Computed values

compound; symmetry; system; method; remark; result
Ag₃Al₂InSe₆; I4̄, no. 82; Zn incorporated on the Al sublattice (site 3 of 3), substitution level 1/4; r²SCAN; -; "calculated max. energy gap near EF 1.142 eV; calculated energy gap between occupied and unoccupied states 0.000 eV"
AsBiCa₂; P4/mmm, no. 123; (110) facet, 5.0 Å thick; r²SCAN; -; "average nearest-neighbor distance 3.026 Å; height difference between the highest and lowest nuclei in the film 2.949 Å; closest atom–atom distance 3.011 Å"
AlAs₆In₅; P31m, no. 157; (101̄0) facet, 6.4 Å thick; N12-SX; -; electron affinity (EA) 3.79 eV
Au₂Si₂Yb; I4/mmm, no. 139; (100) facet, 8.5 Å thick; HSE03; doubtful; density of states N(E) averaged over approximately EF ± 0.2 eV 0.297 states/eV per atom
BaCuGe3; -; (100) film, about 9 Å thick (on the ordered crystal's own axes), with Ag for the outermost Cu; optPBE-vdW; -; electron work function 3.72 eV
Au₂RhSc; P4/mmm, no. 123; Zr incorporated on the Sc sublattice, substitution level 1/8; LDA; -; density of states N(E) averaged over approximately EF ± 0.4 eV 0.261 states/eV per atom
O₄Rb₂U; I4/mmm, no. 139; (100) facet, 4.3 Å thick; r²SCAN; -; electron affinity (EA) 1.86 eV
AuNi₃Zr₈; C222, no. 21; -; PBEsol; -; density of states N(E) averaged over approximately EF ± 0.4 eV 1.154 states/eV per atom
Co₂Fe₅NiPt₂; P4mm, no. 99; (110) facet, 3.8 Å thick; PBEsol+DMFT; -; calculated bandgap energy 0.00 eV
stannite-type Cu₂GeS₄Zn; -; Co incorporated on the Cu sublattice, substitution level 1/10; r²SCAN; doubtful: the run may have ended in a false, metastable or unconverged electronic or spin state; average distance from the dopant site to its 4 nearest neighbors 2.254 Å
ordered GaTe₀.₃₇₅Se₀.₃₇₅S₀.₂₅; Cm, no. 8; neutral Ga vacancy (site 5 of 8), 32-atom supercell; CAM-B3LYP; -; "calculated max. energy gap near EF 1.332 eV; calculated energy gap between occupied and unoccupied states 0.000 eV"
Ni6AgS8; R-3; neutral S interstitial, 30-atom cell, from the pure elements; r²SCAN; -; E_form 1.53 eV